First-principles data

Ag5PdAl9 (R3) / HSE03+SOC (remark: doubtful: it includes the strain energy of another functional's geometry) / formation energy referenced to the P-3m1 phases of Ag2Al3 and Pd2Al3 -13.42 meV/atom